DFT results

r2SCAN+D3(BJ) run on La2Y2O in P4/mmm (remark: doubtful: the cell and its end members may not have kept one structure) finished: formation energy referenced to the Pm-3m phases of La4O and Y4O = -61.89 meV atom⁻¹
MACE-MPA-0 (machine-learned potential) run on LaY3O in P4/mmm (remark: doubtful: the cell and its end members may not have kept one structure) finished: formation energy referenced to the Pm-3m phases of La4O and Y4O = -25.60 meV atom⁻¹